α-cristobalite SiO₂(101) surface with 4.9 single silanol groups per nm², band of the Si-O stretch of OH bonded to Si and Zr (one mode per cell) at the reacting site before the step Zr-O-H* + Hf(NMe2)4 → Zr-O-Hf(NMe2)3* + HNMe2 (earlier: ZrCl4 binds at O-H and loses Cl as HCl, then H2O replaces the grafted group's Cl with OH, releasing HCl (three times)), 1.6 nm² cell / DFT-PBEsol (remark: not checked against measurements) / infrared intensity per cell for polarization perpendicular to the surface: 20 km/mol